First-principles data

Within hybrid DFT (HSE06), the Ti-Ta-Hf-Ru compound TiTaHfRu3 (P3m1) is found to have a density of states within about 0.2 eV of the Fermi energy of 0.341 states/eV per atom. FeB2 (iron boride) (P6/mmm) (in the MoB2 lattice) was studied in DFT-LDA, where its density of states within about 0.2 eV of the Fermi energy equals 0.806 states/eV per atom, its average Fermi velocity equals 2.712 10⁵ m/s, its spin polarization near the Fermi level equals -5.03 % and its maximum site-projected spin moment equals 2.378 μB. Within DFT (r2SCAN), the Hf-Ti-Mo-Pt compound HfTi3Mo2Pt2 (I4mm) (biaxial ε∥ = -1.2%, (110) plane) is found to have a density of states within about 0.2 eV of the Fermi energy of 0.631 states/eV per atom, a strain energy of 3.845 meV/atom and an avg. in-plane stress (+ = tension) of -3.339 GPa. Within hybrid DFT (HSE06), LaPtNiSn (R3m) is found to have a density of states within about 0.2 eV of the Fermi energy of 0.497 states/eV per atom and an average Fermi velocity of 5.617 10⁵ m/s. Within AM05, La2AsTe (P4/mmm) is found to have a density of states within about 0.2 eV of the Fermi energy of 0.441 states/eV per atom and an average Fermi velocity of 6.082 10⁵ m/s. WPtCu (P4/nmm) (-2% biaxial strain in the (110) plane) was studied in r2SCAN+D3(BJ)+SOC, where its density of states within about 0.2 eV of the Fermi energy equals 0.402 states/eV per atom, its strain energy equals 10.42 meV/atom and its avg. in-plane stress (+ = tension) equals -6.189 GPa. HfIr2Zn (Fm-3m) was studied in DFT-LDA, where its density of states within about 0.2 eV of the Fermi energy equals 0.123 states/eV per atom. Within SCAN+rVV10, TaMoAs2 (tantalum molybdenum arsenide) (Imm2) is found to have a density of states within about 0.2 eV of the Fermi energy of 0.332 states/eV per atom and an average Fermi velocity of 5.095 10⁵ m/s. the Ta-Ag-Zn compound TaAg3Zn2 (P4/mmm) was studied in WC, where its density of states within about 0.2 eV of the Fermi energy equals 0.405 states/eV per atom. Sn2Ge3C (Cm) was studied in DFT (PBEsol), where its density of states within about 0.2 eV of the Fermi energy equals 0.076 states/eV per atom, its G_Hill equals 46.27 GPa, its E_Hill equals 115.0 GPa, its νH equals 0.243, its calculated Vickers hardness (empirical relation) equals 6.986 GPa and its longitudinal sound velocity vl (polycrystalline) equals 4.804 km s⁻¹. cubic BaPbO3 (Pm-3m) was studied in DFT-LDA, where its density of states within about 0.2 eV of the Fermi energy equals 0.447 states/eV per atom. Within r2SCAN+SOC, Nb2IrPt5 (I4/mmm) (-2% uniaxial strain along [100]) is found to have a density of states within about 0.2 eV of the Fermi energy of 0.881 states/eV per atom, a strain energy of 6.731 meV/atom and a uniaxial tensile stress (negative in compression) of -7.268 GPa. ZrAg2In4 (P4/mmm) was studied in WC, where its density of states within about 0.2 eV of the Fermi energy equals 0.323 states/eV per atom. Within r2SCAN+rVV10, TaNb2TiC4 (tantalum niobium titanium carbide) (P3m1) (remark: doubtful) is found to have a density of states within about 0.2 eV of the Fermi energy of 0.439 states/eV per atom. the Ni-Pt-Sn compound NiPtSn2 (P-3m1) was studied in HSEsol, where its density of states within about 0.2 eV of the Fermi energy equals 0.324 states/eV per atom and its average Fermi velocity equals 11.14 10⁵ m/s. the Ta-Rh compound Ta3Rh5 (Cmmm) (biaxial ε∥ = +0.8%, (001) plane) was studied in BEEF-vdW, where its density of states within about 0.2 eV of the Fermi energy equals 0.856 states/eV per atom, its strain energy equals 1.375 meV/atom and its avg. in-plane stress (+ = tension) equals 1.901 GPa.